DFT results

formula, space group, system, theory, remark, result
VAl3, I4/mmm, "(103) surface, outer planes as cut: V/Al/Al/Al at depths of 0.0/0.6/1.1/1.7 Å, axes: 3.8 × 3.8 × 8.3 Å", RPBE//rev-vdW-DF2, not checked against measurements, E_surf (at mid-range chemical potentials) 2.29 J m⁻²
(101) surface of α-cristobalite SiO₂ with a single-silanol density of 4.9 nm⁻², -, "surface O atom (bonded to H and Si, and to Hf of the adsorbate; level with the adsorbate-free surface's top heavy atom) beside the adsorbed product of the step O-HfCl3* + HCOOH → O-HfCl2(O2CH)* + HCl (earlier: HfCl4 binds at O-H and loses Cl as HCl), coverage 0.61 per nm²", PBEsol ΔSCF on r2SCAN+rVV10 geometries, "its lab check passed, but had no case like this; the product may have lower forms", "O 1s core ionization energy (relative to the vacuum level of the surface with no adsorbate, calibrated using one experimental peak) 539.46 eV; O 1s core-level shift with respect to the substrate line 1.52 eV"
corundum (aluminum oxide), -, "interstitial Al, charge -2, spin 1/2, about C3 symmetry, nucleus: Al with 3 O at 1.80 Å and 1 Al at 2.25 Å, part of the defect, 2.42 Å from the atom with the most spin", DD-PBE0 on HSE06 geometries, the state is in doubt, ²⁷Al C_Q -25.5 MHz; spin density integrated over the atom's Voronoi cell 0.314 electrons
a free-standing (101) film of 8 cation layers cut from polar orthorhombic (Pca21) ZrO2, -, "polar axis c, with 2 H2O taken up on each face per 37 Å² cell", LDA on r2SCAN+rVV10 geometries, not checked against measurements; includes the effect of the field from its faces' net charge; it may have no barrier to the lower form; only metastable, "slab energy in excess of the bulk crystal and free H₂O at 0 K, divided by the total area of both surfaces 0.317 J m⁻²; excess energy over the bulk monoclinic (P21/c) polymorph and free H₂O molecules at 0 K 131.8 meV per cation"
bare Ru(0001), -, "reaction Ru(chd)(CO)3 → C9H7O3Ru* + H* (by C-H scission; Ru(chd)(CO)3 = tricarbonyl(1,3-cyclohexadiene)ruthenium) at a full inhibitor layer of bis(dimethylamino)dimethylsilane (bound by SiMe2(NMe2)2 → SiC6H17N2* + ½ H2; 1.9 per nm²), 1.57 nm² cell", r2SCAN+rVV10, "not checked against measurements; no path to this product was searched; the inhibitors move aside, over an unknown barrier", energy of the adsorbed products relative to the separated reactants -2.56 eV
gas-phase dissociative electron attachment e⁻ + SiMe3(Me-amd) → SiMe3⁻ + Me-amd, -, "Me-amd: N,N'-dimethylacetamidinato", ωB97M-V//ωB97X-D3(BJ), not checked against measurements, thermodynamic threshold (T = 0 K) 3.27 eV
short-circuited CoAl(110)/Hf₀.₅Zr₀.₅O₂(001)/CoAl(110) capacitor with a ferroelectric Pca2_1 film, -, "8 cation planes thick, ordered alloy, CsCl-type CoAl strained to fit the film, abrupt single-domain model, polarization counted from cubic fluorite, planes counted from the interface that the polarization points away from", r2SCAN+rVV10, not checked against measurements; the electrode is strained by up to 6.9%, N(E_F) in cation plane 7 0.0036 per eV per cation; N(E_F) in cation plane 8 0.061 per eV per cation
uncovered TiN(100) vs. amorphous Si₃N₄ functionalized with NH₂ at 4.3/nm² and NH at 4.3/nm², -, "initial uptake of RuO4 after the inhibitor thiophene (100 Pa; a full layer wherever it stays), precursor at 10 Pa", transition-state theory on r2SCAN+rVV10 (no better than guessing on published processes), "this method missed its lab check on sticking probabilities; first steps on ideal surfaces, not a film's selectivity; one patch of a glass that a learned potential made; the limits are for a further step that takes 1 s or no time; the slab has a lower form; this approach missed its lab check on selectivity", lower bound on log10 of the TiN(100):Si₃N₄ uptake-rate ratio at 150 °C 7.5; lower bound on log10 of the TiN(100):Si₃N₄ uptake-rate ratio at 250 °C 6.9; lower bound on log10 of the TiN(100):Si₃N₄ uptake-rate ratio at 350 °C 6.4; upper limit of the common logarithm of the ratio of the uptake rate on the (100) surface of TiN to that on Si₃N₄ at 150 °C 10.4; upper limit of the common logarithm of the ratio of the uptake rate on the (100) surface of TiN to that on Si₃N₄ at 250 °C 9.2; upper limit of the common logarithm of the ratio of the uptake rate on the (100) surface of TiN to that on Si₃N₄ at 350 °C 8.4
O-site vacancy in the amorphous phase of Ga₂O₃, -, "180-atom sample no. 6, Fermi level at the conduction band minimum, against ½O2", HSE06 (relaxed in HSE06), a learned potential made the glass; not checked against measurements; corrected for the glass's own relaxation, ΔE_f(min) + ΔE_m(long-range) for charge state +2 5.22 eV
CH₃N(CH)NH(a) → CH₃N(CH)N(a) + H(a) on the Pt(111) facet, -, -, harmonic transition-state theory on optB88-vdW//rev-vdW-DF2, the same calculation in rev-vdW-DF2 missed its lab check on barriers, "log10(k_f/s⁻¹) at 200 °C 5.3; log10(k_f/s⁻¹) at 300 °C 6.7; log10(k_f/s⁻¹) at 400 °C 7.7; log10(k_rev/s⁻¹) at 300 °C, per site at unit coverages 7.3"
tetragonal CaZn₂Al₂, #139, -, TASK, not checked against measurements, Fermi surface area (both spin channels included) 25.6 Å⁻²; Fermi velocity averaged over the Fermi surface 10.3 ×10⁵ m/s; DOS at E_F 0.314 states/(eV atom)
PdAl, P213, Al vacancy, r²SCAN, -, relaxation volume in a 128-site supercell -4.2 Å^3
gaseous CH2OH, -, name: hydroxymethyl radical, ωB97M-V//ωB97X-D3(BJ), not checked against measurements, first vertical ionization energy 8.01 eV
a 6-atom Ru cluster on β-Si3N4(10-10) with 4.5 NH2 and 4.5 NH per nm², -, "lowest form found, unreacted with the surface", r2SCAN+rVV10, this method missed its lab check, energy per atom above the bulk-metal reference 2.68 eV; E_b = (E_slab + n E_atom − E_cluster/slab)/n 3.99 eV; fragmentation energy into adsorbed clusters of 4 and 2 atoms 4.52 eV
O-enriched TiN(001)/monoclinic HfO₂(010)/TiN(001) heterostructure (O excess of 3.7 nm⁻²), -, O atom (bonded to 2 Ti at 1.80 to 2.65 Å and 1 Hf at 1.96 Å; bonded to the added Ti; 1.8 Å into the monoclinic HfO2(010) from the electrode's outer plane) at Ti on Hf's site (3.2 Å into the monoclinic HfO2(010) from the electrode's outer plane) in a stack, r²SCAN, one small model of the interface, "O Bader charge (ground state) -1.21 e; electron accumulation on the atom upon its core ionization, counted over bands within approx. 1 eV of the Fermi level 0.00"
Ruddlesden-Popper phase Sr₄Ti₃O₁₀, -, "(001) film clamped to the lattice of SrRuO3, space group Cmc21, the ideal Ruddlesden-Popper cell's axes a ≤ b, single domain at 0 K and fixed strain", GGA-PBEsol, "the same calculation in r2SCAN+rVV10 missed its lab check; functionals disagree on whether it's polar; the cell is polar, so this may be a frozen ferroelectric's response; its symmetry isn't settled", effective out-of-plane k value over ±1 MV/cm 38.4; field-induced polarization perpendicular to the film at 1 MV/cm 3.31 μC/cm2; electrostatic energy density stored at 1 MV/cm along the film normal 1.65 J/cm³
pair of neutral Nb and Au atoms in vacuum, -, "lowest electronic state found, relative to the separate atoms", scalar-relativistic LDA, not checked against measurements, interatomic potential at 1.4 Å 37.82 eV; interatomic potential at 1.5 Å 22.98 eV; interatomic potential at 1.6 Å 13.38 eV; interatomic potential at 1.8 Å 3.018 eV; interatomic potential at 2 Å -1.367 eV; interatomic potential at 2.2 Å -3.067 eV
reaction CoCp(CO)2* + H* → Co(CO)2* + CpH* on Al/Co-terminated CoAl(110), -, -, optB88-vdW//rev-vdW-DF2, "the same calculation in rev-vdW-DF2 missed its lab check; the program warned about an electronic state; only an estimate, as no saddle converged", activation barrier with respect to the separately adsorbed reactants 1.47 eV
(0001) GaN capped with Al₂O₃, -, Ga atom (bonded to 4 N at 1.93 to 1.96 Å; 1.7 Å into the GaN from the interface at the N face (000-1) of GaN) in a stack, r2SCAN ΔSCF on HSE06 geometries, atoms' shifts narrowly missed their lab check; one small model of the interface; the glass has partly ordered, Ga 2p chemical shift from the average binding energy in the bulk-like region of the GaN 0.12 eV
cubic boron phosphide, -, "Sb atom occupying a B lattice site, neutral, 1e20 defects/cm³", PBEsol (partly with r2SCAN force constants) + T-matrix and Boltzmann transport, "the same calculation in r2SCAN missed its lab check; rough, as its electronic state depends on the k-points", mode-averaged phonon-defect scattering rate at ν = 1.5 THz 2.3 ns⁻¹; mode-averaged phonon-defect scattering rate at ν = 2 THz 200 ns⁻¹; mode-averaged phonon-defect scattering rate at ν = 3 THz 40 ns⁻¹; mode-averaged phonon-defect scattering rate at ν = 4 THz 26 ns⁻¹; mode-averaged phonon-defect scattering rate at ν = 6 THz 80 ns⁻¹; mode-averaged phonon-defect scattering rate at ν = 8 THz 110 ns⁻¹
cubic BN (boron nitride), #216, "N-site Bi at the (111) ISF, charge 0", PBEsol on r2SCAN geometries, not checked against measurements, segregation energy at the site closest to the fault plane (negative = bound) -0.524 eV
"Ru(EtCp)2 adsorbed on fluorinated wurtzite ZnO(10-10), with 11.9 F per nm²", -, "coverage 0.50 per nm², intact", RPBE-D3//r2SCAN+rVV10, "not checked against measurements; the surface is metastable, as it has a lower form; a bond of the surface opens", adsorption energy E_ads (negative = exothermic) -1.40 eV
dissociative attachment process e + HfO(OH) → O⁻ + Hf(OH) in the gas phase, -, -, r2SCAN-D4//ωB97X-D3(BJ), not checked against measurements, thermodynamic threshold (T = 0 K) 6.26 eV
cubic LiRuIn₂, #225, r2SCAN structure, HSE, -, Fermi velocity averaged over the Fermi surface 8.61 ×10⁵ m/s